First-principles data

1. H-terminated Si(110) except at the reaction site, reaction Si2H6(g) → Si2H5* + H* (dissociative adsorption; Si2H5 goes to the Ge atom and H to the Si atom) at two bonded surface atoms (bare Si and bare Ge), 1.25 nm² supercell: transition-state theory on HSE06-D3(BJ)//r2SCAN+rVV10 (remark: r2SCAN+rVV10 missed its lab check on barriers) log10 of the rate of crossing the barrier in s⁻¹ (from the gas at 1 Torr, per free site, 400 °C) 2.8, log10 of the rate of crossing the barrier in s⁻¹ (from the gas at 1 Torr, per free site, 600 °C) 2.5, log10 of the rate of crossing the barrier in s⁻¹ (from the gas at 1 Torr, per free site, 800 °C) 2.4, log10 of the rate of crossing the barrier in s⁻¹ (from the gas at 1 Torr, per free site, 1000 °C) 2.4, log10 of the rate constant of crossing the barrier in s⁻¹ (from the adsorbed state, 400 °C) 9.4, log10 of the rate constant of crossing the barrier in s⁻¹ (from the adsorbed state, 600 °C) 10.0
2. Si(111), with one H on each top Si atom, etch step (*Si)3Si• + CH3F(g) → (*Si)3SiF + CH3(g) (the dangling bond taking F from CH3F), 1.15 nm² cell: transition-state theory on RPBE//r2SCAN+rVV10 (remark: r2SCAN+rVV10 missed its lab check on barriers; semilocal DFT tends to lower or remove radicals' barriers) log10 of the rate of crossing the barrier in s⁻¹ (from the gas at 1 Torr, per free site, 25 °C) -8.7, log10 of the rate of crossing the barrier in s⁻¹ (from the gas at 1 Torr, per free site, 250 °C) -3.0, log10 of the rate of crossing the barrier in s⁻¹ (from the gas at 1 Torr, per free site, 600 °C) 0.2